{"formula": "Ce₃LiNa₄Se₈", "sg": "R3̄m, No. 166", "xc": "r2SCAN+rVV10", "Ce local moment [Bohr magnetons]": 0.41}
{"formula": "La3Ir2Cu4", "sg": "C2/m", "xc": "r2SCAN", "La 5d projected DOS at the Fermi level (states/eV per La atom)": 0.60, "La 4f projected DOS at the Fermi level (states/eV per La atom)": 0.052, "Ir 5d projected DOS at the Fermi level (states/eV per Ir atom)": 0.38, "Cu 3d projected DOS at the Fermi level (states/eV per Cu atom)": 0.11}
{"formula": "AlY₂LaN", "sg": "P4/mmm, No. 123", "xc": "r2SCAN", "Fermi-level density of states [per eV per atom]": 0.41}
{"formula": "Zn₂NaCsP₂", "sg": "P3̄m1, No. 164", "xc": "r2SCAN", "energy above the convex hull [meV per atom]": 0.0, "cohesive energy (E_coh) [eV per atom]": 2.46, "density ρ [g cm⁻³]": 4.03}
{"formula": "Au₅Hf", "sg": "C2/m, No. 12", "xc": "r2SCAN", "DOS at E_F with SOC [per eV per atom]": 0.43}
{"formula": "SrAl2Ge2O8", "sg": "P-3", "xc": "HSE06", "calculated band gap [eV]": 5.73}
{"formula": "ZrRh₂Sr₄O₉", "sg": "P321, No. 150", "xc": "r2SCAN", "bulk modulus K [GPa]": 111}
{"formula": "CaTe₂", "sg": "Pa3̄, No. 205", "xc": "r2SCAN+rVV10", "conduction-band effective mass [m₀]": 2.10}
{"formula": "C9H18O5", "sg": "P21", "xc": "r2SCAN + spin-orbit coupling", "SOC-induced valence-band spin splitting [meV]": 0.00, "magnitude of the conduction-band spin splitting [meV]": 0.00}
{"formula": "Sr3GaHO4", "sg": "I4/mcm", "xc": "r2SCAN", "conduction-band effective mass parallel to the ab plane [m₀]": 2.0, "electron effective mass m_e* along the c direction [m₀]": 0.63}
{"formula": "RhCoNb", "sg": "Cmcm, No. 63", "xc": "r2SCAN", "Nb 4d orbital occupancy per atom": 4.2, "mean energy of the filled niobium 4d states measured from the Fermi level [eV]": -3.02, "Co 3d orbital occupancy per atom": 7.8, "mean energy of the filled cobalt 3d states measured from the Fermi level [eV]": -2.13, "Rh 4d orbital occupancy per atom": 8.2, "mean energy of the filled rhodium 4d states measured from the Fermi level [eV]": -3.21}
{"formula": "AlFeY", "sg": "Amm2, No. 38", "xc": "r2SCAN", "enthalpy of formation [eV per atom]": -0.27}
{"formula": "RuAu₂F₈", "sg": "P1̄, No. 2", "xc": "r2SCAN+rVV10", "C45 [GPa]": 0.5, "C46 [GPa]": -2.8, "C56 [GPa]": 3.4}
{"formula": "MgCa₅", "sg": "Cmmm, No. 65", "xc": "r2SCAN", "enthalpy of formation [eV per atom]": 0.00}
{"formula": "Ca2V2O7", "sg": "C2/m", "xc": "r2SCAN", "conduction-band effective mass [m₀]": 3.20}
{"formula": "Th5Sn4", "sg": "P63/mcm", "xc": "r2SCAN", "mean atoms-in-molecules (AIM) basin volume for Th [Å³]": 27.4, "mean atoms-in-molecules (AIM) basin volume for Sn [Å³]": 33.1}